Relaxed structures from a DFT study of Si on P's site at the P core of the 30° Shockley partial in InP (F-43m)

They can include metastable forms and reference structures, such as a clean host or a free molecule. Learned potentials proposed many of the starting structures, and made any amorphous part.

The defect in the dipole's cell (In288P287Si, charge -1), relaxed in r2SCAN:
576
Lattice="22.3452 -20.4671 0.9988 21.172 20.4671 -0.9253 0 0 16.707" pbc="T T T"
P 13.007 9.793 -0.407
In 27.55 7.218 -0.255
P 27.514 9.772 -0.256
In 15.435 10.632 -0.276
In 29.909 10.644 -0.339
P 17.897 6.39 -0.229
P 25.143 6.373 -0.196
In 20.315 7.229 -0.192
P 20.287 9.785 -0.207
In 22.701 10.632 -0.202
P 15.469 13.194 -0.249
P 22.704 13.188 -0.161
In 17.893 14.043 -0.171
In 25.112 14.043 -0.198
In 25.218 3.818 -0.136
P 17.967 16.6 -0.076
P 25.145 16.597 -0.113
In 20.392 17.47 -0.054
In 15.855 0.434 0.047
In 22.94 0.414 0.024
P 13.529 -0.468 0.128
In 27.996 -2.98 0.235
In 13.526 -3.017 0.299
P 30.529 -7.227 0.392
P 32.976 -3.741 0.369
In 11.183 -6.564 0.494
In 32.949 -6.321 0.483
P 11.218 -4.065 0.486
P 8.74 -7.287 0.62
In 6.368 -2.984 0.722
In 35.417 -2.929 0.85
P 6.389 -0.423 0.868
In 4.064 0.464 1.007
P 42.96 -0.439 1.104
In 40.568 0.424 1.17
P 35.618 -0.397 1.281
P 4.402 3.006 1.251
In 6.855 3.841 1.308
P 6.918 6.4 1.426
In 35.926 3.883 1.52
P 35.97 6.433 1.56
In 9.361 7.204 1.611
P 9.975 -0.637 1.684
P 11.886 2.916 1.705
P 33.521 3.124 1.69
In 31.147 7.285 1.704
P 31.131 9.829 1.732
In 11.795 10.673 1.663
In 14.292 3.818 1.834
P 14.243 6.381 1.759
P 28.763 6.384 1.828
In 16.666 7.226 1.848
P 16.655 9.786 1.823
In 26.315 10.631 1.838
In 28.826 3.825 1.888
P 21.526 6.378 1.903
In 23.938 7.225 1.893
P 23.907 9.781 1.883
In 19.075 10.633 1.88
P 19.094 13.191 1.921
P 26.311 13.185 1.875
In 21.51 14.046 1.936
P 31.263 -0.455 1.978
P 19.186 2.977 1.952
P 26.427 2.969 1.957
In 21.596 3.823 1.968
P 21.57 16.603 2.031
In 23.985 17.47 1.998
P 24.176 -0.441 2.11
In 12.242 0.396 2.141
In 19.353 0.427 2.139
In 26.576 0.415 2.071
P 16.961 -0.426 2.195
P 19.529 -17.483 2.3
In 21.936 -16.619 2.252
P 22.006 -14.06 2.337
In 24.423 -13.21 2.343
In 21.992 -6.391 2.341
P 21.927 -3.836 2.264
In 17.095 -2.979 2.303
In 24.34 -2.992 2.271
In 33.508 0.658 2.333
In 17.2 -13.193 2.399
P 17.201 -10.639 2.428
P 24.444 -10.65 2.373
In 19.608 -9.792 2.377
In 26.866 -9.805 2.417
P 19.582 -7.237 2.359
P 26.855 -7.246 2.386
P 14.705 -3.847 2.407
P 29.232 -3.838 2.357
In 31.652 -2.952 2.394
In 14.748 -6.4 2.451
In 29.278 -6.395 2.46
In 9.978 -3.089 2.476
P 31.727 -10.684 2.56
In 12.378 -9.826 2.571
P 12.361 -7.283 2.617
P 34.164 -7.218 2.6
In 7.539 -6.425 2.713
In 36.599 -6.4 2.827
P 7.567 -3.878 2.769
In 7.849 0.414 2.804
P 36.659 -3.84 2.92
In 39.107 -3.01 3.019
P 2.964 -0.438 3.111
P 39.369 -0.46 3.239
In 0.582 0.436 3.168
In 36.979 0.371 3.351
P 8.128 2.929 3.378
P 37.098 2.955 3.572
In 10.586 3.717 3.731
P 10.583 6.307 3.724
In 34.776 7.263 3.667
In 32.38 3.984 3.806
P 32.345 6.511 3.796
In 12.998 7.209 3.829
P 13.006 9.785 3.77
In 29.928 10.661 3.831
P 17.887 6.374 3.949
In 27.558 7.238 3.917
P 27.526 9.793 3.918
In 15.431 10.635 3.901
P 15.456 13.199 3.929
P 15.524 2.968 3.964
P 30.035 2.966 3.964
In 17.949 3.815 4.024
In 25.218 3.824 4.037
P 25.153 6.38 3.978
In 20.306 7.222 3.986
P 20.288 9.781 3.969
In 22.703 10.635 3.974
P 22.719 13.194 4.013
In 17.882 14.041 4.01
In 25.13 14.055 3.977
In 30.123 0.387 4.106
P 22.817 2.972 4.063
P 17.945 16.598 4.114
P 25.196 16.616 4.061
In 20.367 17.464 4.127
P 27.732 -0.451 4.198
P 20.59 -0.437 4.213
In 15.665 0.422 4.241
In 22.98 0.42 4.191
P 23.127 -17.472 4.34
In 25.55 -16.611 4.344
In 20.719 -2.989 4.349
In 18.317 -16.63 4.397
P 25.627 -14.052 4.437
In 20.796 -13.209 4.431
P 23.206 -7.242 4.437
P 18.319 -3.841 4.383
P 25.563 -3.845 4.379
In 27.982 -2.994 4.419
P 13.235 -0.436 4.373
P 18.389 -14.066 4.474
In 28.053 -13.204 4.504
P 20.812 -10.649 4.464
P 28.089 -10.641 4.519
In 16.001 -9.799 4.528
In 23.226 -9.8 4.458
P 15.976 -7.249 4.52
In 18.376 -6.394 4.452
In 25.626 -6.401 4.463
P 32.989 -3.73 4.542
In 13.476 -2.986 4.477
P 13.605 -10.664 4.626
In 30.519 -9.796 4.628
P 30.532 -7.222 4.568
In 11.12 -6.362 4.674
In 32.953 -6.314 4.658
P 11.063 -3.778 4.691
P 8.735 -7.255 4.795
In 6.444 -2.995 4.898
In 35.456 -2.972 5.02
P 6.734 -0.434 4.998
In 4.295 0.427 5.139
In 33.594 0.65 5.13
P 42.876 -0.443 5.296
In 40.489 0.427 5.374
P 4.444 2.984 5.415
P 35.839 -0.474 5.484
In 6.886 3.815 5.46
P 6.931 6.381 5.586
In 35.953 3.89 5.678
P 35.98 6.437 5.742
In 9.364 7.203 5.782
In 11.794 10.672 5.837
P 11.837 2.883 5.918
P 33.565 3.1 5.863
P 14.228 6.357 5.942
In 31.141 7.298 5.902
P 31.129 9.84 5.913
In 14.268 3.789 6.027
In 28.815 3.832 6.03
P 28.758 6.391 6
In 16.655 7.214 6.024
P 16.649 9.776 5.996
In 26.313 10.624 6.016
P 19.191 2.975 6.125
P 26.419 2.971 6.13
In 21.601 3.821 6.143
P 21.528 6.377 6.078
In 23.939 7.222 6.066
P 23.905 9.778 6.059
In 19.071 10.626 6.055
P 19.096 13.185 6.092
P 26.302 13.177 6.059
In 21.512 14.045 6.107
P 31.47 -0.383 6.181
P 21.576 16.603 6.194
In 23.988 17.479 6.157
P 16.975 -0.437 6.288
P 24.152 -0.445 6.304
In 19.366 0.425 6.272
In 26.541 0.417 6.273
In 21.92 -16.616 6.433
P 19.51 -17.481 6.478
P 21.999 -14.057 6.515
In 24.413 -13.199 6.521
P 24.444 -10.64 6.55
P 19.582 -7.237 6.545
In 21.992 -6.393 6.523
P 14.712 -3.859 6.538
P 21.926 -3.839 6.451
P 29.258 -3.815 6.53
In 17.102 -2.989 6.458
In 24.337 -2.994 6.453
In 17.208 -13.19 6.576
P 17.204 -10.637 6.613
In 19.611 -9.792 6.558
In 26.867 -9.795 6.598
P 26.864 -7.234 6.563
In 14.759 -6.412 6.608
In 29.29 -6.378 6.636
In 31.681 -2.907 6.569
In 12.107 0.397 6.562
P 31.728 -10.686 6.734
In 12.378 -9.829 6.705
P 12.363 -7.283 6.701
P 34.16 -7.219 6.776
In 7.532 -6.447 6.905
In 9.933 -3.105 6.915
In 36.595 -6.404 7.017
P 7.53 -3.901 6.996
P 36.645 -3.847 7.128
In 39.085 -2.996 7.207
P 3.002 -0.425 7.192
In 7.684 0.443 7.229
In 0.609 0.435 7.28
P 39.305 -0.444 7.463
In 36.916 0.45 7.606
P 8.09 2.965 7.58
P 9.934 -0.632 7.748
P 37.098 3.004 7.763
In 34.764 7.275 7.841
In 10.562 3.739 7.94
P 10.573 6.322 7.904
P 13.005 9.788 7.946
In 32.365 3.901 7.953
P 32.354 6.454 7.961
In 12.995 7.213 8.008
In 29.911 10.645 8.014
P 15.554 2.974 8.14
P 29.999 2.999 8.128
P 17.894 6.387 8.124
In 27.551 7.22 8.098
P 20.286 9.782 8.146
P 27.515 9.776 8.097
In 15.434 10.629 8.078
P 15.467 13.191 8.104
In 30.178 0.452 8.211
P 22.813 2.968 8.243
In 17.965 3.834 8.196
In 25.219 3.819 8.217
P 25.144 6.374 8.157
In 20.313 7.227 8.161
In 22.7 10.63 8.151
P 22.702 13.186 8.192
In 17.891 14.041 8.182
In 25.11 14.038 8.157
P 25.132 16.593 8.241
P 27.785 -0.435 8.344
P 17.964 16.598 8.277
In 20.388 17.469 8.298
P 20.54 -0.432 8.396
In 15.857 0.439 8.391
In 22.942 0.415 8.378
P 23.137 -17.474 8.504
In 25.562 -16.615 8.502
In 20.701 -2.984 8.526
P 13.521 -0.481 8.497
In 18.328 -16.619 8.584
P 25.63 -14.056 8.601
In 20.799 -13.204 8.612
P 20.817 -10.646 8.642
In 23.23 -9.796 8.637
P 23.214 -7.239 8.614
In 18.362 -6.389 8.631
In 25.632 -6.392 8.639
P 18.296 -3.833 8.563
P 25.577 -3.836 8.554
In 27.997 -2.979 8.589
P 18.392 -14.059 8.655
In 28.06 -13.222 8.668
P 28.09 -10.655 8.691
In 15.986 -9.796 8.706
P 15.957 -7.24 8.703
P 30.528 -7.227 8.744
P 32.974 -3.742 8.721
In 13.55 -3.037 8.651
P 13.579 -10.638 8.799
In 30.517 -9.801 8.802
In 11.181 -6.57 8.84
In 32.948 -6.322 8.836
P 11.229 -4.055 8.848
P 8.739 -7.282 8.976
In 6.353 -3.004 9.095
In 35.415 -2.929 9.203
P 6.395 -0.441 9.225
In 4.061 0.468 9.35
P 42.954 -0.44 9.452
In 40.563 0.424 9.521
P 35.617 -0.398 9.635
P 4.409 3.005 9.603
In 6.866 3.829 9.666
P 6.921 6.39 9.774
In 35.926 3.883 9.874
P 35.97 6.433 9.914
P 9.975 -0.642 9.994
P 33.52 3.124 10.043
In 9.36 7.208 9.967
In 11.795 10.673 10.016
P 11.89 2.918 10.069
P 14.243 6.382 10.115
In 31.147 7.284 10.056
P 31.132 9.828 10.084
In 14.299 3.821 10.198
In 28.827 3.825 10.241
P 28.763 6.384 10.18
In 16.668 7.226 10.204
In 23.938 7.225 10.246
P 16.654 9.785 10.176
P 23.906 9.781 10.236
In 19.075 10.632 10.234
In 26.315 10.629 10.194
P 26.308 13.184 10.231
P 31.263 -0.455 10.332
P 19.186 2.977 10.304
P 26.428 2.969 10.31
In 21.597 3.822 10.32
P 21.526 6.378 10.256
P 19.093 13.19 10.273
In 21.508 14.045 10.29
In 26.576 0.415 10.425
P 21.565 16.602 10.383
In 23.977 17.47 10.356
P 16.951 -0.425 10.54
P 24.177 -0.441 10.464
In 12.248 0.404 10.509
In 19.347 0.427 10.488
In 21.934 -16.619 10.605
P 21.928 -3.836 10.619
In 24.341 -2.992 10.625
P 19.527 -17.483 10.653
P 22.004 -14.06 10.691
In 24.42 -13.209 10.696
P 24.443 -10.649 10.726
In 19.608 -9.792 10.732
P 19.583 -7.237 10.715
P 26.855 -7.244 10.739
In 21.993 -6.391 10.695
P 29.232 -3.838 10.71
In 17.099 -2.979 10.655
In 31.652 -2.952 10.747
In 33.508 0.658 10.688
In 17.2 -13.193 10.754
P 17.201 -10.639 10.783
In 26.864 -9.804 10.77
In 14.751 -6.403 10.803
In 29.278 -6.395 10.814
P 14.709 -3.847 10.767
In 9.971 -3.112 10.84
P 31.726 -10.682 10.912
In 12.379 -9.828 10.918
P 12.362 -7.283 10.959
P 34.163 -7.217 10.952
In 7.538 -6.43 11.075
P 7.56 -3.881 11.135
In 36.598 -6.399 11.18
In 7.814 0.425 11.17
P 36.658 -3.84 11.273
In 39.106 -3.009 11.372
P 2.957 -0.437 11.449
In 0.576 0.437 11.513
P 39.368 -0.46 11.592
In 36.978 0.371 11.705
P 8.142 2.932 11.737
P 37.097 2.956 11.926
In 34.775 7.265 12.019
In 10.607 3.732 12.107
P 10.584 6.319 12.075
P 32.345 6.512 12.149
P 13.007 9.791 12.123
In 32.379 3.984 12.16
In 13.001 7.216 12.186
In 29.927 10.656 12.185
P 15.532 2.974 12.321
P 30.035 2.966 12.317
P 17.891 6.377 12.304
P 25.152 6.378 12.332
In 20.309 7.224 12.339
In 27.557 7.235 12.27
P 20.289 9.782 12.323
P 27.524 9.789 12.273
In 15.432 10.638 12.255
In 22.703 10.635 12.329
P 15.457 13.202 12.282
In 25.128 14.055 12.335
P 22.816 2.971 12.416
In 17.954 3.818 12.378
In 25.217 3.822 12.39
P 22.717 13.194 12.367
In 17.883 14.043 12.364
P 25.191 16.615 12.414
In 22.975 0.419 12.543
In 30.123 0.387 12.46
P 17.945 16.6 12.467
In 20.367 17.465 12.482
P 27.732 -0.452 12.551
P 20.583 -0.436 12.562
In 15.659 0.425 12.592
P 23.127 -17.472 12.691
In 25.549 -16.61 12.696
P 18.315 -3.838 12.738
P 25.563 -3.845 12.733
In 20.715 -2.988 12.702
P 13.234 -0.423 12.73
In 18.316 -16.629 12.751
P 18.388 -14.066 12.829
P 25.627 -14.051 12.787
In 20.796 -13.208 12.785
P 20.811 -10.648 12.819
In 23.226 -9.799 12.812
P 23.206 -7.242 12.791
In 18.373 -6.391 12.806
In 25.626 -6.401 12.817
In 13.463 -2.978 12.831
In 27.983 -2.994 12.773
In 28.053 -13.203 12.852
P 28.09 -10.64 12.868
In 16 -9.797 12.882
P 15.973 -7.247 12.877
P 30.533 -7.221 12.921
P 32.99 -3.729 12.896
P 13.603 -10.661 12.977
In 30.519 -9.795 12.982
In 11.12 -6.373 13.022
In 32.953 -6.313 13.012
P 11.063 -3.802 13.037
P 8.734 -7.264 13.151
In 6.44 -2.993 13.276
P 6.693 -0.43 13.343
In 35.457 -2.972 13.374
In 4.274 0.432 13.485
In 33.594 0.651 13.484
P 42.879 -0.442 13.647
In 40.491 0.428 13.727
P 35.84 -0.474 13.838
P 4.439 2.988 13.765
In 6.881 3.824 13.817
P 6.931 6.391 13.932
In 35.953 3.892 14.032
P 35.978 6.44 14.096
In 9.366 7.207 14.138
P 33.565 3.102 14.217
In 11.795 10.675 14.192
P 11.868 2.912 14.259
P 14.24 6.376 14.296
In 31.14 7.297 14.255
P 16.654 9.786 14.349
P 31.128 9.837 14.267
In 14.277 3.81 14.381
In 28.814 3.83 14.383
P 21.527 6.375 14.432
P 28.757 6.389 14.353
In 16.662 7.225 14.379
In 23.938 7.219 14.42
P 23.901 9.773 14.413
In 19.075 10.631 14.409
In 26.309 10.617 14.37
P 19.099 13.189 14.445
P 26.295 13.166 14.413
P 31.47 -0.383 14.535
P 19.191 2.976 14.48
P 26.418 2.969 14.484
In 21.601 3.82 14.497
In 21.514 14.048 14.461
P 21.577 16.605 14.548
In 23.991 17.48 14.515
P 16.971 -0.433 14.641
In 19.36 0.425 14.624
In 26.538 0.416 14.626
P 24.149 -0.445 14.656
P 19.511 -17.48 14.83
In 21.922 -16.616 14.785
P 21.923 -3.838 14.805
In 17.089 -2.985 14.812
In 24.335 -2.995 14.807
P 22 -14.057 14.868
In 17.207 -13.189 14.93
In 24.416 -13.199 14.874
P 24.446 -10.64 14.903
In 19.609 -9.79 14.913
P 19.579 -7.235 14.899
P 26.865 -7.234 14.916
In 21.99 -6.393 14.876
P 14.7 -3.851 14.894
P 29.259 -3.815 14.884
In 31.682 -2.907 14.923
In 12.026 0.392 14.898
P 17.202 -10.635 14.967
In 26.869 -9.795 14.95
In 14.751 -6.402 14.962
In 29.29 -6.378 14.99
P 31.729 -10.683 15.087
In 12.376 -9.827 15.058
P 12.36 -7.284 15.056
P 34.162 -7.216 15.129
In 9.937 -3.048 15.249
In 7.523 -6.451 15.26
P 7.541 -3.923 15.347
In 36.596 -6.402 15.371
P 36.647 -3.845 15.481
P 3.001 -0.423 15.549
In 39.087 -2.994 15.562
In 0.609 0.436 15.635
In 7.705 0.447 15.562
P 39.31 -0.442 15.817
P 8.065 2.99 15.934
In 36.919 0.451 15.96
Si 9.933 -0.612 16.065
P 37.099 3.006 16.116
In 34.762 7.278 16.196
In 10.549 3.73 16.268
In 32.365 3.901 16.307
P 10.575 6.321 16.256
P 32.353 6.454 16.315
In 12.993 7.217 16.36
P 15.558 2.975 16.491
P 29.999 3 16.482
In 30.177 0.452 16.564
P 22.812 2.967 16.598
In 17.964 3.836 16.55
P 20.537 -0.431 16.749
P 27.784 -0.435 16.697
P 23.136 -17.474 16.857
In 18.329 -16.619 16.937
In 25.561 -16.615 16.856
P 18.291 -3.83 16.915
P 25.576 -3.837 16.907
In 20.696 -2.984 16.879
P 18.393 -14.059 17.008
P 25.632 -14.055 16.954
In 20.8 -13.205 16.965
In 28.063 -13.22 17.021
P 28.091 -10.653 17.044
P 20.818 -10.646 16.995
In 23.231 -9.797 16.991
P 23.214 -7.239 16.967
In 18.357 -6.386 16.984
In 25.632 -6.394 16.992
In 15.983 -9.792 17.06
P 15.951 -7.236 17.055
P 13.575 -10.635 17.156
In 30.518 -9.801 17.157
